Computed values

transition-state theory on rev-vdW-DF2//r2SCAN+rVV10 run on a-SiO₂ with a surface OH coverage of 4.1 per nm², reaction O-H* + Hf(NMe2)4 → O-Hf(NMe2)3* + HNMe2 (Hf(NMe2)4 = tetrakis(dimethylamido)hafnium) at a full inhibitor layer of dichlorodimethylsilane (bound by SiMe2Cl2 + H* → SiC2H6Cl* + HCl; 2.8 per nm²), 1.45 nm² cell, gas at 10 Pa (remark: not checked against measurements; from a constrained structure, not a true saddle; one patch of a glass that a learned potential made; the slab has a lower form; with estimated vibrations) finished: Arrhenius parameter Ea for the rate constant from the adsorbed state at 250 °C = 0.29 eV, decadic logarithm of the rate coefficient in s⁻¹ for reaction out of the adsorbed state at 250 °C = 7.1, log kb (base 10, backward reaction, s⁻¹) at 250 °C = 7.2, log10 of the probability of reaction per gas-surface collision at 250 °C = -7.2